* (101) surface of α-cristobalite SiO2 with 4.9 Q³ silanols per nm², reaction O-AlMe(OiPr)* + NH2 → O-AlMe(OCMe2)* + NH3 (hydrogen abstraction by a radical; following O-H* + AlMe2(OiPr) → O-AlMe(OiPr)* + CH4; the grafted Al is bonded to one O and one OH of the surface), cell area 1.63 nm²: r2SCAN+rVV10 (remark: not checked against measurements; no other adsorption site was searched) energy change on reactant adsorption (adsorbed minus separated) -0.82 eV
* amorphous InGaZnO_x (In/Ga/Zn molar ratio 1/3/6), O atom (neighbours Ga at 1.82 Å (which has 4 O), Ga at 1.84 Å (4 O), Zn at 1.97 Å (4 O)), pristine structure from quench run 6, 1 eV line broadening, absolute energy scale set by the measured peak of ZnO: r2SCAN with a full core hole (remark: such values missed their lab check; a learned potential made the glass) O K-edge XANES onset energy at σ = 0.25 Mb 532.95 eV, center of mass of the O K-edge XAS spectrum between 528 and 548 eV 538.65 eV, O K-edge XAS peak position (1st of 3 peaks) 535.1 eV, O K-edge NEXAFS peak energy (2nd peak out of 3) 537.7 eV, energy of the 3rd of 3 absorption maxima at the oxygen K edge 544.3 eV
* NbC [Fm-3m], Pt migration by the vacancy mechanism, on C's site, paired with a vacancy of C: DFT (r2SCAN) (remark: not checked against measurements) impurity–vacancy binding energy (positive if attractive) -0.01 eV
* SiO2 on strained Si0.5Ge0.5(001) lattice-matched in plane to Si, Si atom (bonded to 2 Si at 2.31 to 2.33 Å and 1 Ge at 2.35 Å; 0.0 Å from the defect's centre; 1.0 Å into the Si0.5Ge0.5 from the interface) at a Si dangling bond (backed by two Si and one Ge, a model of the Pb1 centre) (charge 0; spin moment 1 μB; 1.0 Å into the Si0.5Ge0.5 from the interface) in a stack: hybrid DFT (HSE06) (remark: one small model of the interface; the alloy is an ordered stand-in) IAO partial charge on Si in the ground state -0.09 e
* a-Si3N4 carrying 4.3 F and 4.3 NH per square nanometre, N atom (bonded to 2 H and C, and to Si of the surface; donating an H bond to N) of intact adsorbed aniline, θ = 0.86 nm⁻²: PBEsol ΔSCF on r2SCAN+rVV10 geometries (remark: its lab check passed, but had no case like this; one small patch, and a learned potential made the glass; the surface is metastable, as it has a lower form) N 1s BE (vs. E_vac of the adsorbate-free surface, one-point calibration to experiment) 405.54 eV, N 1s binding energy shift relative to the substrate peak 2.60 eV
* CH3O(ads) on I-precovered Mo(321) with an I areal density of 5.4 × 10^14 cm⁻², supercell area of 1.11 nm²: RPBE//rev-vdW-DF2 (remark: the same calculation in rev-vdW-DF2 missed its lab check on clean surfaces) formation energy referenced to gas-phase CH4, H2O and H2 0.88 eV, E_ads − E_ads(clean surface), positive if weaker 1.05 eV
* amorphous In-Ga oxide (In:Ga = 1:2), Ga atom (bonded to 5 O; 3.30 Å from the defect) at an O vacancy (charge +2; the missing O was bonded to 3 Ga; nearest metals Ga at 2.1 Å, Ga at 2.4 Å, Ga at 2.5 Å, In at 3.2 Å and Ga at 3.3 Å): DFT (r2SCAN) (remark: such values missed their lab check; a learned potential made the glass) ⁷¹Ga quadrupole coupling C_Q (eQV_zz/h) 15.6 MHz, quadrupolar asymmetry 0.64
* amorphous InGaZnO_x (In/Ga/Zn molar ratio 5/1/6), O atom (neighbours Ga at 1.85 Å (which has 4 O), Zn at 2.10 Å (4 O), Zn at 2.11 Å (4 O), In at 2.48 Å (6 O); 1.64 Å from the defect) at an O vacancy (charge +2; the missing O was bonded to 1 In, 1 Ga and 2 Zn; nearest metals Zn at 1.9 Å, Zn at 2.2 Å, Ga at 2.4 Å, In at 2.6 Å and Zn at 3.1 Å): HSE06 on r2SCAN geometries (remark: such values missed their lab check; a learned potential made the glass) electric quadrupole coupling constant C_Q of the O-17 nucleus -3.04 MHz, quadrupolar asymmetry 0.77
* bare (111)-oriented palladium surface, Cl atom (in Cl3Si; bonded to Si, and to Pd of the surface) of reacted SiHCl3 (split into Cl3Si (on Pd) and H (on Pd)), θ = 0.95 nm⁻²: RPBE ΔSCF on r2SCAN+rVV10 geometries (remark: not checked against measurements; other products may be lower) Cl 2p3/2 binding energy shift relative to Cl bonded to Si in gas-phase SiHCl3 (work function of the adsorbate-free surface added) -3.20 eV
* Co [#225], substitutional-interstitial Mn-C pair (Mn on the Co site), 108 sites, d = 1.95 Å, 4 shared host neighbours, C 5-fold coordinated by Co, antiparallel magnetic moments: DFT (r2SCAN) local magnetic moment on Mn 3.19 Bohr magnetons, local magnetic moment on C 0.19 Bohr magnetons
* CoAl [#221], shear plane (110), shear direction [001], remaining stresses zero: DFT (PBEsol) (remark: not checked against measurements) shear strain (engineering) at peak stress 28 %
* gaseous MoBr2, name: molybdenum dibromide: binary-encounter-Bethe (BEB) theory on G0W0 levels//ωB97X-D3(BJ) (remark: not checked against measurements) peak electron-impact total ionization cross section (TICS) 14.6 Å², peak position of the electron-impact ionization cross section 61 eV
* HfO2 [#29], complex of hafnium-site strontium and hafnium-site tantalum, charge -2, spin 1/2, about C1 symmetry, nucleus: Hf with 7 O at 2.04 to 2.26 Å, 3.46 Å from the atom with the most spin: DD-PBE0 on HSE06 geometries (remark: hardly checked against measurements for such a metal; the electron may be partly the host's own; the isotropic part lacks core polarization) ¹⁷⁷Hf isotropic hyperfine parameter a_iso 10.4 MHz, dipolar ¹⁷⁷Hf hyperfine coupling constant T (A∥ = a_iso + 2T) 0.36 MHz
* interstitial O atom in the vicinity of the a-HfO2/a-In2O3 interface, 1.4 Å inside amorphous In2O3 from interface 1, 2×In + 1×O bonding in charge state +2, 4×In in charge state -2, Fermi level at VBM(a-In2O3), μ referenced to gas-phase O2: HISS (remark: one site in one model; its depth differs with its charge; not checked against measurements) defect formation energy E_f for q = +1 -0.77 eV
* interfacial O vacancy in the SiO2/Si(001) model 3, 2-coordinated site (all Si) in amorphous SiO2, 5.6 Å away from interface 1: TASK (remark: one site in one model; one charge is only metastable; includes a wider rearrangement of the stack; not converged with the cell's size; the same calculation in HSE06 missed its lab check) thermodynamic transition level ε(+2/+1) relative to the Si valence band maximum 1.13 eV, thermodynamic transition level ε(+2/0) relative to the Si valence band maximum -0.80 eV
* zinc-blende GaP, complex of gallium-site magnesium and a missing gallium atom, charge -2, atom: P with 2 Ga at 2.40 to 2.41 Å, 1 P at 2.42 Å and 1 Mg at 2.69 Å, 1.8 Å from the defect: PBEsol ΔSCF on r2SCAN geometries (remark: such values missed their lab check, which had only other elements; one k-point can split like atoms by about 0.3 eV; less sure, as charge may have moved towards the hole) P 2p binding energy shift with respect to the pristine bulk -0.39 eV
* surface reaction Ir(hfac)(CO)2* -> Ir(hfac)(CO)* + CO* over the (211) facet of Ir precovered with 7.7 O per nm², 1.82 nm² cell, hfac: hexafluoroacetylacetonate: harmonic transition-state theory on r2SCAN+rVV10//rev-vdW-DF2 (remark: the same calculation in rev-vdW-DF2 missed its lab check on clean surfaces' barriers; the barrier may be far too high, as the path may not begin at the reactant's lowest pose; may be too fast, as any rise to the separated fragments isn't counted) log10 of the forward rate constant in s⁻¹ at 200 °C 6.4, log10 of the forward rate constant in s⁻¹ at 300 °C 7.6, log10 of the forward rate constant in s⁻¹ at 400 °C 8.5, log10 of the probability of reaction per impinging gas molecule at 300 °C, provided the layer does not block it 0.0
* RuAl(110)/Pca2_1-Hf0.5Zr0.5O2(001)/RuAl(110) heterostructure under short-circuit boundary conditions, 8 cation planes thick, ordered alloy, CsCl-type RuAl strained to fit the film, abrupt single-domain model, polarization counted from cubic fluorite, with 1 O added for each outermost cation at its top interface, at the bottom electrode: r2SCAN+rVV10 (remark: this method missed its lab check; an electrode reconstructed; includes any change in the interface's bonding) change in electron barrier height on polarisation reversal (pointing away from the electrode minus towards it) -0.13 eV, eff. screening length -0.011 Å
* clean (110) surface of InP, etch step *PH2 + *PH → *P + PH3(g) (PH3 forming from PH2 and a neighbouring PH; once the site has reacted with 3 HF), 1.47 nm² supercell: r2SCAN+rVV10 (remark: not checked against measurements; a higher saddle may lie on the way; the initial surface may have a lower form; the reference surface relaxed to a lower form; the saddle covers only a later part of the step; the saddle covers only part of the step) reverse barrier from the adsorbed products 0.40 eV
* Si [Fd-3m], interstitial He at the Frank partial of interstitial type, Burgers vector 1/3⟨111⟩, line along ⟨110⟩, fault plane (111), core structure: 5/7 ring, with every atom fourfold, one defect per 15.4 Å of line: DFT (r2SCAN) (remark: this method missed its lab check) binding energy to the dislocation in charge state 0 (positive = attractive) 0.39 eV
* the fifth transition state in the aqueous cleavage of the Si-N bond of Si(CH3)(NH2)2-NHSiH3 (a cluster model of SiCN) by two HF, 3 further explicit waters, etchant at 1 mol/L, its parts already together, associative path; at this point: H transfer: ωB97M-V/SMD//B3LYP-D4 WBI(Si–N_leaving) 0.41, intrinsic atomic orbital (IAO) charge on the Si center 1.73 e, leaving-nitrogen IAO charge -0.93 e
* MoP [#187], B bound to the P vacancy, B coordinated by 6 Mo, vacancy formation energy included, B from B2H6 releasing H2, removed P referenced to elemental P: r2SCAN+rVV10 on rescaled r2SCAN geometries (remark: not checked against measurements) dissolution energy neglecting zero-point vibrations 1.30 eV, impurity solution energy after r2SCAN zero-point correction 0.94 eV
* 2H-WS2, complex of sulfur-site nitrogen and tungsten-site tantalum, 2H polytype, at the measured lattice, charge 0, Cs symmetry, local vibrational mode: the 3rd highest of 4: DFT (r2SCAN) fractional contribution of the defect's nitrogen atom to the kinetic energy of the mode 0.96, vibration angle of the defect's N atom with respect to the c-axis 89 °
* hydroxylated bixbyite In2O3(111), with 3.4 bridging OH per nm², C atom (in C4H10Ga; bonded to 2 H, C and Ga; C-C 1.53 Å, C-Ga 1.98 Å) of the adsorbed product of the step O-H* + GaEt3 → O-GaEt2* + C2H6, coverage 0.56 per nm²: PBEsol ΔSCF on r2SCAN+rVV10 geometries (remark: not checked against measurements; the product may have lower forms) ΔBE(C 1s) relative to C bonded to 2 H, C and Ga in gaseous GaEt3 -1.23 eV